Calculated properties

- non-crystalline Si3N4 with 4.3 surface NH2 and 4.3 surface NH per square nanometer, (tert-butylimido)tris(dimethylamido)tantalum adsorbed, in-plane cell area 1.16 nm²: transition-state theory on r²SCAN+rVV10 (remark: not checked against measurements; crowded by its periodic images; one patch of a glass that a learned potential made; the slab has a lower form) Arrhenius desorption activation energy of the intact molecule at 250 °C 1.05 eV, log10 of the pre-exponential for desorption of the adsorbed molecule without reaction, in s⁻¹, at 250 °C 19.3, log10[k_des,mol (s⁻¹)] at 150 °C 6.8, log10[k_des,mol (s⁻¹)] at 250 °C 9.2, log10[k_des,mol (s⁻¹)] at 350 °C 10.8, log10[k_des,mol (s⁻¹)] at 450 °C 11.9
- Br in place of one W atom 4.6 Å below the W(100) surface: rev-vdW-DF2 (remark: run without spin, though it may be magnetic) height of the bromine atom over the uppermost atoms of the pristine surface -4.41 angstrom, Br displacement from the ideal lattice site 0.24 angstrom, nearest Br–W separation 2.58 angstrom, AIM atomic charge q_Br -0.56 e, maximum host-atom displacement Δr_max 0.10 angstrom
- α-alumina, V_Al, charge -2, spin 1/2, about C1 symmetry, nucleus: O with 3 Al at 1.77 to 1.84 Å, 2.7 Å from the atom with the most spin: HSE06 hybrid DFT isotropic ¹⁷O hyperfine constant A_iso -4.54 MHz, oxygen-17 anisotropic hyperfine constant b, defined by A∥ = a + 2b -4.59 MHz, quadrupolar coupling constant χ of oxygen-17 3.98 MHz, η_EFG 0.16, spin density integrated over the atom's Voronoi cell 0.024 electrons, atomic s spin population ρ_s (PAW sphere) 0.001 electrons
- decomposition of chemisorbed or physisorbed AlFI to surface-bound AlI and F on Al/Ni-terminated NiAl(110): harmonic transition-state theory on optB88-vdW//rev-vdW-DF2 (remark: the same calculation in rev-vdW-DF2 missed its lab check on barriers) log10(k_1/s⁻¹), forward step, T = 200 °C 5.3, log10(k_1/s⁻¹), forward step, T = 300 °C 6.6, log10(k_1/s⁻¹), forward step, T = 400 °C 7.6, log10 of the reverse reaction rate per site in s⁻¹ at unit coverages and 300 °C 12.4
- the reaction Mo((CH3)3CN)* → Mo(CH3C(CH2)(CH3)N)* + H* on Mo/Si-terminated tetragonal MoSi2(110): optB88-vdW//rev-vdW-DF2 (remark: this method puts whole depositions too far uphill) ΔE_rxn (species adsorbed separately) 0.23 eV
- gaseous carbon monoxide (CO), C atom (bonded to O), molecule in vacuo: HSE06 ΔSCF on r²SCAN+rVV10 geometries C 1s BE (vs. E_vac, one-point calibration to experiment) 296.51 eV, carbon 1s core-electron binding energy shift (ΔCEBE) from C bonded to 4 H in gaseous CH4 5.67 eV
- WCl⁻ + F dissociation channel of electron attachment to an isolated WFCl molecule: B2GP-PLYP-D3(BJ)//ωB97X-D3(BJ) (remark: not checked against measurements; a ground state's spin is unsure) 0 K thermochemical threshold energy 4.60 eV
- amorphous 4:2:3 indium-gallium-zinc oxide, O atom (bonded to 3 In and 1 Ga; 2.92 Å from the defect) at interstitial H (charge -1; as H on metal; nearest metals In at 1.9 Å, In at 1.9 Å, Ga at 2.8 Å, Ga at 2.9 Å and In at 3.2 Å): r2SCAN meta-GGA (remark: such values missed their lab check; a learned potential made the glass; usually not the lowest form at this charge; the sign means little, as η is near 1) ¹⁷O quadrupolar coupling constant C_Q 1.08 MHz, quadrupolar asymmetry 0.98
- a-HfO2 (6.7 OH/nm²), reaction O-H* + Hf(MeCp)2Me2 → O-Hf(MeCp)2Me* + CH4 (Hf(MeCp)2Me2 = dimethylbis(methylcyclopentadienyl)hafnium) at a full inhibitor layer of bis(dimethylamino)dimethylsilane (bound by SiMe2(NMe2)2 + H* → SiC4H12N* + C2H7N; 1.7 per nm²), in-plane cell area 1.19 nm²: ωB97M-V//r²SCAN+rVV10 (remark: not checked against measurements; one patch of a glass that a learned potential made) energy of the transition state with respect to the separated reactants 0.87 eV, ΔE‡ shift of the TS level by the inhibitor (inhibited − uninhibited, best site on each) 1.30 eV, energy of the adsorbed products relative to the separated reactants -1.87 eV, ΔE_r for non-interacting reactants going to non-interacting products -1.50 eV
- the gas-phase reaction Al2(CH3CH(CH2)CH3)6 → 2 Al(CH3CH(CH2)CH3)3: ωB97M-V//PBE0-D3(BJ) (remark: not checked against measurements) enthalpy of dissociation at 298 K 77.3 kJ mol⁻¹
- gas-phase protolysis Si(CH3)3(N(CH3)2) + HI → SiI(CH3)3 + HN(CH3)2: PW6B95-D3(BJ)//ωB97X-D3(BJ) (remark: the same calculation in ωB97M-V missed its lab check on activation energies) enthalpy of the singlet transition state for step 2 of 2 relative to the separated reactants at 298 K 5.5 kJ mol⁻¹
- beryllium- and titanium-codoped wurtzite GaN, with 4.17% and 4.17% of cation sites occupied, respectively, stress-free, Ga44Be2Ti2N48 SQS supercell, one configuration: HSE06 hybrid DFT (remark: the same calculation in r2SCAN+rVV10 missed its lab check) high-frequency dielectric constant perpendicular to the c axis 5.18, optical dielectric constant along the c-axis 5.34
- elementary step Rh(CH2CHCH2)(CO)* + * → Rh(CH2CHCH2)* + CO* on Rh(111): rev-vdW-DF2 (remark: an earlier saddle may be higher) transition-state Rh–O bond length for the bond being broken 3.15 angstrom, ν‡ (magnitude of the imaginary frequency, fixed slab) 45 cm-1, net Bader charge on the adsorbate in the activated complex -0.06 e, zero-point energy correction to the forward activation energy -0.02 eV
- bilayer van der Waals heterostructure of PtSe2 on HfS2 in the antiparallel AbC AcB configuration, stacking order: bottom → top, anions: uppercase, in-plane lattices: strained to match: rev-vdW-DF2 (remark: not checked against measurements) E_VBM − E_vac (top side) -5.754 eV, conduction band minimum relative to the top vacuum level -5.321 eV
- Mo(110) surface with a 1/2 ML (2×1) oxygen overlayer in threefold sites, surface O atom (bonded to 3 Mo, and to Si of the adsorbate; 0.3 Å above the adsorbate-free surface's top heavy atom; one of 2 alike) beside reacted SiH2I2 (split into SiH2 (on O) and 2 × I (on Mo)), adsorbate coverage of 0.89 per nm²: PBEsol ΔSCF on r²SCAN+rVV10 geometries (remark: its lab check passed, but had no case like this; other products may be lower) E_B(O 1s) (E_F = 0, calibrated to one experimental line) 531.70 eV
- Mo on W's site beside O on Se's site in free-standing monolayer 2H-WSe2: HSE06 hybrid DFT (remark: a lower bound, as the guest's own compounds aren't counted; not checked against measurements) defect formation energy (DFE) for charge state 0 (W-rich, Mo source: bcc Mo, O source: O2 gas) -2.65 eV, defect formation energy (DFE) for charge state 0 (Se-rich, Mo source: bcc Mo, O source: O2 gas) -3.62 eV
- tetragonal (P42/nmc) Hf0.5Zr0.5O2 with Sc on 6.25% of the cation sites and F on 3.12% of the anion sites, stress-free, one quasi-random Hf15Zr15Sc2O62F2 cell: GGA-PBEsol (remark: not checked against measurements; the cell is held, and may deform if free) mean optical dielectric constant 5.27
- pair of neutral Mn and Sb atoms in vacuum, lowest-energy spin-unrestricted solution found: scalar-relativistic LDA (remark: unlike r2SCAN's) net number of unpaired electrons at 1.6 Å 2, net number of unpaired electrons at 1.8 Å 2
- AlH3(N(CH3)3) adsorbed on Al-terminated θ-CuAl2(001) precovered with 15.7 Al per nm², slab cell with a surface area of 1.46 nm²: rev-vdW-DF2 (remark: this method missed its lab check on clean surfaces) E_ads (negative if bound) -1.10 eV, change in adsorption energy relative to the clean surface (positive = weaker binding) 0.65 eV
- amorphous-phase SiO2, reaction Si-O + H2O → Si-OH + H-O of one molecule with one Si-O bond, single site picked for low TS energy, d(Si–O) = 1.63 Å, attacked Si coordination 4 O, leaving O coordination 2 Si, ∠Si–O–Si = 117°, results for the product: r²SCAN+rVV10 (remark: a learned potential made the glass; the attacked bond doesn't fully break) Si···O separation of the attacked centre and the leaving atom 2.02 angstrom, Si–O distance (attacked atom to the molecule's O) 1.65 angstrom, distance between the O of the molecule and the transferred H 2.14 angstrom, internuclear distance r from the migrating H to the leaving-group O 0.98 angstrom
- adsorbate-free (111) surface of CoSi2 with Si/Co/Si as its top three atomic layers, Al atom (in C3H10AlN; bonded to H and N, and to Co and Si of the surface) of reacted AlH3(NMe3) (split into C3H11AlN (on Co and Si) and H (on Co)), adsorbate coverage of 0.91 per nm²: r²SCAN on r²SCAN+rVV10 geometries (remark: other products may be lower) Bader atomic charge q(Al) in the electronic ground state 2.09 e, atoms-in-molecules (AIM) charge on Al with the core vacancy present and its charge counted 1.32 e, ΔN_Bader of the adsorbate (core-hole state minus ground state, overestimates charge transfer) 1.49
- a single Ru adatom on Pd(111): GGA-PBEsol (remark: the same calculation in r2SCAN+rVV10 missed its lab check on barriers) adatom migration barrier for hopping in the most favorable direction 0.098 eV
- (Lu, Ta) co-doped monoclinic HfO2 (P21/c) with 6.25% Lu and 6.25% Ta on the cation sites, stress-free, Hf28Lu2Ta2O64 SQS supercell, one configuration: HSE06 hybrid DFT (remark: not checked against measurements) mean optical dielectric constant 4.29
- non-crystalline InGaZnO4 formed by cooling at 3 kelvin per picosecond, O atom (of a hydroxyl; neighbours Ga at 1.90 Å (which has 4 O), Ga at 2.03 Å (5 O); H at 0.978 Å; 0.98 Å from the defect) at interstitial H (charge +1; as a hydroxyl; nearest metals Ga at 2.3 Å, Ga at 2.4 Å, In at 2.6 Å, Ga at 3.0 Å and Ga at 3.0 Å): LAK with a full core hole on r²SCAN geometries (remark: such values missed their lab check; a learned potential made the glass) O K-edge NEXAFS onset shift referenced to the same atom without the defect 1.68 eV, shift of the intensity-weighted mean energy of the O K-edge absorption vs. the same atom with the defect absent 1.01 eV
- amorphous 1:4:1 indium-gallium-zinc oxide, O atom (bonded to 3 Ga at 1.83 to 2.16 Å), non-defective cell, melt-quench realization 1: HSE06 on r²SCAN geometries (remark: such values missed their lab check; a learned potential made the glass) ¹⁷O quadrupolar coupling constant C_Q -4.70 MHz
- gaseous VOF⁺, cation of: fluorooxovanadium: ωB97M-V//ωB97X-D3(BJ) lowest-energy spin multiplicity 2
- wurtzite-type AlN with lutetium substituted on 4.17% of the cation sites, stress-free, Al46Lu2N48 SQS supercell, one configuration: r2SCAN meta-GGA static dielectric constant perpendicular to c at fixed strain 8.00, static dielectric tensor component ε_33 at fixed strain 9.50
- the product complex of the gas-phase ligand exchange RuF5 + AlCl3 → RuClF4 + AlCl2F, quartet: ωB97X-D3(BJ) (remark: spin-contaminated) r(Ru–F) of the scissile bond 4.16 angstrom, Mayer bond order (MBO) of the Ru–F bond cleaved during the reaction 0.00, r(Al–Cl) of the scissile bond 4.68 angstrom, Mayer bond order (MBO) of the Al–Cl bond cleaved during the reaction 0.00, distance between the Ru and Cl atoms that become bonded in the reaction 2.17 angstrom, bond order (Mayer) of the Ru–Cl bond formed on going from reactants to products 1.22
- Si (silicon) (space group #227), recoil event initiated on the silicon sublattice, PKA coordinated by 4 Si, 144-atom supercell, 0 K, recoil direction [1 0.28 0.54], 26° from the direction to a bonded neighbor, impact parameter 1.0 Å with the Si atom 2.1 Å ahead, single trajectory, PKA energy 20.6 eV: HSE06 on r²SCAN geometries (remark: not checked against measurements) trajectory maximum of E_pot − E_pot(perfect crystal) 18.32 eV
- clean (111)-oriented platinum surface, one impact of a neutral 6.8 eV Xe atom, target at 0 K, bombarded at 30° to the normal, line of incidence 0.83 and 1.94 Å from two Pt atoms in the top surface plane, depth zero at the highest host atom, negative on the vacuum side: r²SCAN molecular dynamics (remark: one trajectory, not a mean) projectile depth position (t = 126.4 fs) -1.81 angstrom, projectile depth position (t = 162.4 fs) -2.21 angstrom, projectile depth position (t = 198.4 fs) -2.72 angstrom, projectile depth position (t = 234.4 fs) -3.24 angstrom, projectile depth position (t = 270.4 fs) -3.76 angstrom, projectile depth position (t = 306.4 fs) -4.26 angstrom
- dissociation of an isolated CCl3I molecule into CCl2I and Cl⁻ upon capture of a free electron: CCSD(T)//ωB97X-D3(BJ) (remark: not checked against measurements) 0 K thermochemical threshold energy -0.66 eV
- C6* (chain) → 2 CCC* on Si-terminated TaSi2(10-12), chain-C6: a chain of bare carbon atoms: rev-vdW-DF2 (remark: the surface itself rearranges; a much lower path may exist) breaking C–C bond length in the transition state 1.97 angstrom, ν‡ (magnitude of the imaginary frequency, fixed slab) 448 cm-1, net Bader charge on the adsorbate in the activated complex -4.37 e, zero-point energy correction to the forward activation energy -0.10 eV